DFT results

Crystal	Symmetry	Case	Method	Remark	ΔHf [eV per atom]	expt.
orthorhombic HfTiSe4	Cmmm	-	LAK	doubtful: it includes the strain energy of another functional's geometry	-1.17	-
trigonal SbGaAs2	P3m1	-	PET-OMat-S (machine-learned potential)	doubtful: it includes the strain energy of another functional's geometry	0.01	-
hexagonal TlBi2	P6/mmm	-	PET-OMAD-S (machine-learned potential)	-	-0.04	-
monoclinic Si4GeSn3	P2	-	GGA-PBEsol	-	0.13	-
hexagonal HfTaN2	P-6m2	-	GGA-PBE	-	-1.25	-
tetragonal V2CN	P4/mmm	-	vdW-DF-C09	-	-1.05	-
NaYV2O6	Pmn21	-	PBE+U	-	-2.82	-
Nb3SnS6Se2	Pm	-	PBE+D3(BJ)	-	-0.81	-
trigonal HfCrSb2	P-3m1	-	PW91	not the ground state	-0.22	-
YGaAlN3	Cm	-	LDA	doubtful: it includes the strain energy of another functional's geometry	-1.59	-
monoclinic RbHS	P2_1/m	-	SevenNet-0 (machine-learned potential)	-	-0.80	RbHS (R-3m): formation enthalpy -62.4 kcal/mol, or -0.902 eV/atom (298 K)
tetragonal Mn6RuPtC2	P4/mmm	-	WC	doubtful: it includes the strain energy of another functional's geometry	-0.07	-
tetragonal Ag2PdSnO4	I-4m2	-	SevenNet-l3i5 (machine-learned potential)	-	-0.50	-
trigonal LaLuAl2O6	P-3m1	-	LDA	doubtful: it includes the strain energy of another functional's geometry	-3.44	-
orthorhombic Pd2Ni3	Immm	spins ferromagnetic	GGA-PBE	-	0.04	-
orthorhombic TaNb3Sb4	Fdd2	-	MACE-MPA-0+D3(BJ) (machine-learned potential)	-	-0.13	-